We ran PBEsol on a freestanding sheet of TaNbW$_{2}$S$_{8}$ (tantalum niobium tungsten sulfide) (remark: doubtful: it includes the strain energy of another functional's geometry) and found that its mixing energy relative to isostructural NbWS$_{4}$ and TaWS$_{4}$ sheets is -0.403 meV/atom.